DFT results

Calculations on the model's 3 O atoms bonded to one C and one Si in the amorphous SiO2 in a stack of SiO2 on the polar faces of 4H-SiC with PBEsol on HSE06 geometries (remark: atoms' shifts narrowly missed their lab check; one small model of the interface) yield a mean initial-state O 1s binding energy shift relative to the average in the amorphous SiO<sub>2</sub> interior of 0.67 eV, a minimum O 1s binding energy shift without final-state screening, measured from the average line inside the amorphous SiO<sub>2</sub> of 0.62 eV and a maximum initial-state O 1s core-level shift relative to the mean line inside the amorphous SiO<sub>2</sub> of 0.73 eV.